Simulation summary

| Crystal | Symmetry | System | Functional | Result |
|---|---|---|---|---|
| TaSe₂ | - | isolated sheet | GGA-PBE | density of states within about 0.2 eV of the Fermi level 0.811 states/eV per atom; mean in-plane Young's modulus of the sheet 86.03 N/m |
| VNbCN | R3m | -2.4% biaxial strain in the (0001) plane | MACE-MPA-0 (machine-learned potential) | energy relative to the unstrained cell 14.66 meV/atom; mean in-plane stress, positive in tension -9.871 GPa |
| ZrFePdSi₂ | I4̄m2 | - | GGA-PBE | energy of formation -0.68 eV per atom |
| Ga₅N₂As₃ | C2 | -3% biaxial strain in the (100) plane | r²SCAN | calculated band gap 0.90 eV |